DFT results

PBE predicts that the (111) surface of Au3Cd (Pm-3m) (d_slab = 4.9 Å) has a work function Φ of 4.62 eV. LAK predicts that the (001) surface of B1 PbTe (d_slab = 6.4 Å) has an ionization potential (IP) of 4.46 eV. In the lab, PbTe (Fm-3m) shows an ionisation energy of 5 eV (sum of gap and electron affinity). PBE predicts that the (001) surface of AuBe (P213) (11.6 Å film) has a work function Φ of 4.16 eV. rev-vdW-DF2 predicts that a two-dimensional crystal of SnGeSeTe (Pm) (2-layer-thick film) (remark: doubtful) has an E_vac − E_CBM of 3.53 eV. r²SCAN+rVV10 predicts that a two-dimensional crystal of HfVS4 (P2/c) (2-layer-thick film) has a work function Φ of 6.13 eV. PBEsol predicts that the (100) surface of Sc3Al2N5 (C2/m) (d_slab = 13.2 Å) has an ionization potential (IP) of 4.05 eV. PBE+D3(BJ) predicts that a sheet of NbS2 (R-3m) (3 layers) has an average nearest-neighbor distance of 2.468 Å, a vertical distance between the top and bottom atoms of 15.01 Å and a mean interlayer d-spacing of 5.952 Å. HSE06 gives the (11-20) surface of LiMgH3 (R3c) (d_slab = 5.0 Å) a calculated E_g of 3.96 eV. PBEsol predicts that the P_S defect (next to 3 V) in WVS4 (P-6m2) (25% P doping) has an electronic density of states near the Fermi level (within about 0.4 eV) of 0.563 states/eV per atom, a total spin moment m_s of the cell of 0.001 Bohr magnetons and a largest on-site spin moment of 0.001 Bohr magnetons. PBEsol gives LiAsSe2 (C2/m) a B_0 of 30 GPa. PBEsol gives Ge3Sn4Si (Cm) a volume per atom of 28.1 Å3/atom. rev-vdW-DF2 predicts that the (111) surface of Nb (Im-3m) (d_slab = 5.7 Å) has a work function Φ of 3.86 eV. As measured, the (111) surface of Nb (Im-3m) has a work function of 4.36 eV (bcc, single crystal, (111) face).